Computed values

Compound, System, Method, Remark, "Permanent energy change of the relaxed substrate and any sputtered or scattered species at rest, referenced to the unbombarded substrate and free projectile [eV]"
"aminated monoclinic HfO2(001), with 3.8 bridging NH2 and 3.8 bridging OH per nm², after adding 3.8 HF per nm²", "one impact of a neutral 50 eV Ar atom, incident along the normal, on a line that passes 0.12 Å from F 0.3 Å above the top and 1.94 Å from Hf 0.8 Å below the top, slab at 0 K", r2SCAN, "not checked against measurements; one trajectory, not a mean", 3.17